DFT results

Experiment gives K2PtBr6 (Fm-3m) a formation enthalpy of -1040 kJ/mol (single crystal, 298 K). r2SCAN gives cubic potassium hexabromoplatinate in Fm-3m an enthalpy of formation of -1.16 eV per atom.
r2SCAN gives Ni₂Sc in Fd-3m a K0 of 156 GPa.
r²SCAN+rVV10 predicts that Ba2ZnS3 in Pnma has a net spin moment of 0.00 μB per atom.
r²SCAN+rVV10 gives rubidium hexaiodotellurate in Fm-3m an average volume per atom of 43.1 Å^3/atom.
As measured, CoTiO3 (R-3) has a band gap of 2.28 eV. HSE06 gives cobalt(II) titanate in R3c an Eg (HSE06) of 3.41 eV.
the RPA on formation and cohesion (on PBE's orbitals) predicts that cesium hexachloroniobate(V) in F-43m has an E_f (RPA) of -1.63 eV per atom and a cohesive energy E_coh from ACFDT-RPA of 3.38 eV per atom.
GW (G0W0@r²SCAN) predicts that SrRa₂TeO₆ in Fm-3m (start: r²SCAN) has a calculated Eg of 5.63 eV.
r2SCAN gives VTaBa₃O₈ in R3m an average volume per atom of 16.7 Å^3/atom.